Computed values

rev-vdW-DF2 on r2SCAN+rVV10 geometries predicts that the reaction Si-O + H2 → Si-H + H-O of one molecule with one Si-O bond in amorphous MgSiO3 (at one 1.63 Å bond picked as typical, with the attacked Si bonded to 4 O, and the leaving O to 1 Si and 2 Mg at angles of 117° and 125° to the bond) (remark: barely checked against measurements; a learned potential made the glass; other bonds change too; probably about 0.2 eV too low, to judge by coupled cluster on molecules; the search is unsure in glasses with a metal; the highest of 3 saddles; a higher saddle may lie on the way) has a ΔE‡ (relative to the separated gas molecule and glass) of 2.43 eV.

r2SCAN+rVV10 gives the etch step (*C)3CH + NF2(g) → (*C)3C• + NHF2(g) (NF2• taking H) on H-terminated diamond(111) with a single H on every uppermost C atom (0.88 nm² cell) (remark: this method missed its lab check on barriers; semilocal DFT tends to lower or remove radicals' barriers) an E(TS) − E(separated reactants) of 0.73 eV and a ΔE‡_rev (adsorbed products → TS) of 0.05 eV.

r2SCAN+rVV10 gives the reaction Si-O + NH3 → Si-NH2 + H-O of one molecule with one Si-O bond in densified amorphous SiO<sub>2</sub> network (at one 1.62 Å bond picked as typical, with the attacked Si bonded to 4 O, and the leaving O to 2 Si at an angle of 125° to the bond) (remark: barely checked against measurements; the glass is a bond-switching model; probably about 0.2 eV too low, to judge by coupled cluster on molecules; a higher saddle may lie on the way) a ΔE‡ (relative to the separated gas molecule and glass) of 2.41 eV.

r2SCAN+rVV10 gives the reaction Si-O + H2O → Si-OH + H-O of one molecule with one Si-O bond in TiSi<sub>2</sub>O<sub>6</sub> in non-crystalline form (lowest found in a search over such bonds) (remark: barely checked against measurements; a learned potential made the glass; probably about 0.2 eV too low, to judge by coupled cluster on molecules; the search is unsure in glasses with a metal; the attacked bond doesn't fully break) a ΔE‡ (relative to the separated gas molecule and glass) of -0.18 eV.

PBE0-D3(BJ) on r2SCAN+rVV10 geometries gives the reaction W-O + H2 → W-H + H-O of one molecule with one W-O bond in amorphous WO3 (lowest found in a search over such bonds) (remark: barely checked against measurements; a learned potential made the glass; its cells are open ones, with large voids; probably about 0.2 eV too low, to judge by coupled cluster on molecules; the search is unsure in glasses with a metal; reducing the cations instead may be far more favourable; may be too high, as the bonds picked for it gave no value; the attacked bond doesn't fully break) a ΔE‡ (relative to the separated gas molecule and glass) of 1.28 eV.

r2SCAN on r2SCAN+rVV10 geometries predicts that the reaction Si-CH3 + H2S → Si-SH + CH4 of one molecule with one Si-CH3 bond in porous OSG (SiCOH) network of composition Si<sub>27</sub>C<sub>18</sub>O<sub>45</sub>H<sub>54</sub> with three Si atoms for every two methyl groups (at one 1.84 Å bond picked for a low transition state, with the attacked Si bonded to 3 O and 1 C, and the leaving C to 3 H and 1 Si at angles of 111°, 111° and 112° to the bond) (remark: barely checked against measurements; the glass is a bond-switching model; probably about 0.2 eV too low, to judge by coupled cluster on molecules) has a ΔE‡ (relative to the separated gas molecule and glass) of 2.30 eV and an activation energy relative to the molecule's lowest-energy state next to the bond of 2.45 eV.

r2SCAN+rVV10 predicts that the reaction Si-O + HCl → Si-Cl + H-O of one molecule with one Si-O bond in amorphous SiOₓ with x = 1.5 (modelled as Si44O66) (at one 1.63 Å bond picked for a low product, with the attacked Si bonded to 4 O, and the leaving O to 2 Si at an angle of 153° to the bond) (remark: barely checked against measurements; the glass is a bond-switching model; probably about 0.2 eV too low, to judge by coupled cluster on molecules) has a ΔE‡ (relative to the separated gas molecule and glass) of 1.12 eV and an activation energy relative to the molecule's lowest-energy state next to the bond of 1.22 eV.

HSE06-D3(BJ)//r2SCAN+rVV10 predicts that the reaction H(g) + CH3* → CH4(g) (abstraction by a radical) at a surface Si atom on 3C-SiC(001)-2×1 with H on all other surface sites (a neighbouring Si bears H, 1.52 nm² cell) (remark: r2SCAN+rVV10 missed its lab check on barriers; a higher saddle may lie on the way) has an apparent activation energy (TS relative to the separated reactants) of 0.82 eV and a ΔE‡_rev (adsorbed products) of 2.03 eV.